Simulation summary

crystal & symmetry & case & method & result \\
\hline
Mn$_{2}$FeGaN & P4/mmm & vanadium atom occupying a Mn lattice site, 1 in 12 & AM05 & electronic density of states near the Fermi level (within about 0.4 eV) 0.912 states/eV per atom; spin polarization near E$_{F}$ -14.34 %; net spin magnetization integrated over the cell 14.21 Bohr magnetons; maximum atom-resolved spin moment 1.318 Bohr magnetons \\
Ti$_{2}$CGe MAX phase & P6$_{3}$/mmc & - & LDA & electronic density of states near the Fermi level (within about 0.4 eV) 0.425 states/eV per atom \\